| Crystal | Space group | Case | Method | Remark | Result | experimental value |
|---|---|---|---|---|---|---|
| orthorhombic PbHfO4 | Pmmm | - | r²SCAN | without LO-TO splitting | highest phonon wavenumber at q = 0 (without LO–TO splitting) 733 cm^-1 | - |
| LaRhAl5 | P4/mmm | - | PET-OMAD-S (machine-learned potential) | - | minimum optical phonon frequency ω_min at the Γ point (imaginary modes negative) 122.9 cm^-1 | - |
| trigonal Pd3Si2 | P-3m1 | - | WC | - | density of states within about 0.2 eV of the Fermi energy 0.504 states/eV per atom | - |
| orthorhombic Ru3W | Pmmn | - | r²SCAN | - | crystal density 14.38 g/cm3; mean nearest-neighbour (NN) spacing 2.676 angstrom; cell length a 4.332 angstrom; b-axis length 5.477 angstrom; c 4.740 angstrom; shortest interatomic distance involving W 2.674 angstrom | - |
| monoclinic Al2Te3 | Cm | - | GGA-PBEsol | doubtful | static relative permittivity 11 | - |
| rhombohedral ordered In0.5Al0.5N | R3m | -1.6% biaxial strain in the (10-10) plane | PBEsol+D3 | - | energy difference ΔE with respect to the unstrained lattice 6.239 meV/atom; mean in-plane stress σ_∥ (positive = tensile) -4.943 GPa | - |
| rhombohedral Al2Co3Mo3 | R32 | at 8 GPa | SG4 | - | calculated energy gap 0.0 eV | - |
| rhombohedral Zr3SeS2 | R32 | - | r2SCAN+D3(BJ)-ATM | - | mixing enthalpy with respect to P-6m2 ZrS and P-6m2 ZrSe 20.05 meV/atom | - |
| orthorhombic Pb3BaS4 | Cmmm | +0.8% uniaxial strain along [010] | PET-MAD-S 1.6 (machine-learned potential) | - | energy difference ΔE with respect to the unstrained lattice 0.609 meV/atom; tension-positive uniaxial stress 0.874 GPa | - |
| tetragonal Al3PdIr2 | P4/mmm | - | vdW-DF3-opt2 | doubtful: it includes the strain energy of another functional's geometry | formation energy from the elements -0.9 eV per atom | - |
| trigonal Fe2CaAs2 | P-3m1 | - | SCAN | not the ground state; doubtful: it includes the strain energy of another functional's geometry | formation energy from the elements -0.5 eV per atom | - |
| Cs2Mg3SiAs4 | C222 | - | r²SCAN | - | hole effective mass (harmonic mean over directions) 0.901 m0; highest Gamma-point phonon wavenumber of the calculated cell 376.4 cm^-1 | - |
| orthorhombic YOI | Pmmn | - | r2SCAN+D3(BJ) | - | calculated energy gap 3.5 eV | - |
| cubic NiScLiSi | F-43m | - | HSE | doubtful: it includes the strain energy of another functional's geometry | formation energy from the elements -0.7 eV per atom | - |
| tetragonal CuRu2Nb | P4/mmm | - | SOGGA | - | calculated energy gap 0.0 eV | - |
| rhombohedral ordered Cd0.4Zn0.6S0.4Se0.6 | R3m | - | r²SCAN | - | calculated minimum direct energy gap 1.241 eV | - |
| trigonal ordered Zr0.5Ti0.5SSe | P3m1 | - | rVV10 | - | minimum optical phonon frequency ω_min at the Γ point (imaginary modes negative) -55.45 cm^-1 | - |
| trigonal ordered CrS1.5Se0.5 | P3m1 | at 6 GPa | TASK | doubtful: the gap is so narrow that the bands may be crossed or inverted | calculated minimum direct energy gap 0.650 eV | - |
| NaAlBiH | P63mc | - | PET-OMat-S (machine-learned potential) | - | formation energy from the elements -0.1 eV per atom | - |
| trigonal Zn2CdTe3 | P3m1 | - | PET-OMat-S+D3(BJ) (machine-learned potential) | - | average lattice thermal conductivity at room temperature 3.284 W/(m·K); κ_L perpendicular to c at room temperature 3.630 W/(m·K); c-axis κ_lat at room temperature 2.594 W/(m·K); mean κ_lat of the monoisotopic crystal at room temperature 3.340 W/(m·K) | - |
| cubic InCu4La | F-43m | -2% biaxial strain in the (001) plane | HSE | - | atomic volume 17 Å³/atom | - |
| tetragonal Pt3Pd3La4Ca2 | I4/mmm | - | r2SCAN+SOC | doubtful: it includes the strain energy of another functional's geometry | mixing enthalpy with respect to P4/mmm CaLa2Pd3 and P4/mmm CaLa2Pt3 -13.90 meV/atom | - |
| monoclinic K2TlCsI4 | P2/m | - | r²SCAN | - | calculated energy gap 3.9 eV | - |
| La2AgIn3 | P3m1 | - | GGA-PBEsol | without LO-TO splitting | highest phonon wavenumber at q = 0 (without LO–TO splitting) 157 cm^-1 | - |
| NbB2 | P63/mmc | - | r2SCAN-L | - | formation energy from the elements -0.6 eV per atom | NbB2 (hexagonal, P6/mmm): formation enthalpy = -246.9 kJ/mol |
| orthorhombic SnLi2Se3 | Imm2 | - | SevenNet-0 (machine-learned potential) | - | minimum optical phonon frequency ω_min at the Γ point (imaginary modes negative) 51.92 cm^-1 | - |
| BaSrHgP2 | Cmc21 | - | GGA-PBEsol | - | atomic volume 27 Å³/atom | - |
| trigonal In2Ga2YLa | P-3m1 | - | GGA-PBEsol | - | B_0 59 GPa | - |
| Mo5S6Se4 | Cm | - | DSH | - | calculated minimum direct energy gap 1.997 eV | - |
| CsAlC2O6 | R-3 | - | HSE | - | calculated energy gap 6.5 eV | - |
| monoclinic ordered Sr0.5Ca0.5C2N2S2 | C2 | - | r²SCAN | - | atomic volume 18 Å³/atom | - |
| monoclinic BiKO2 | C2/c | +3% biaxial strain in the (010) plane | WC | - | calculated energy gap 1.7 eV | - |